DFT results

Crystal & Case & Method & Remark & Area-normalised count of contacts from film zirconium to electrode oxygen [per nm²] & Minimum d(Zr–O) across the interface (film Zr, electrode O) [Å] & Mean contact distance d(Zr_film–O_electrode) [Å] & Area-normalised count of contacts from film zirconium to electrode ruthenium [per nm²] & Minimum d(Zr–Ru) across the interface (film Zr, electrode Ru) [Å] & Mean contact distance d(Zr_film–Ru_electrode) [Å] \\
\hline
a shorted capacitor of polar (Pca21) Hf0.5Zr0.5O2 (001) between O-ended RuO2(100) electrodes & 6 cation planes thick, ordered alloy, rutile RuO2 strained to fit the film, abrupt single-domain model, polarization counted from cubic fluorite, polarity named as it started, at the interface that the polarization points away from & r2SCAN+rVV10 & not checked against measurements; the film distorted out of its phase; the film reconstructed here & 5.0 & 2.11 & 2.27 & 8.8 & 2.90 & 3.42 \\